| Crystal | Case | Theory | Mean P–P distance (defect P to 2 neighbours, 64-site cell, 1 k-point) [angstrom] |
|---|---|---|---|
| zinc-blende InP | P self-interstitial (P_i), charge +1, Cs symmetry | RPBE at r²SCAN's lattice | 2.230 |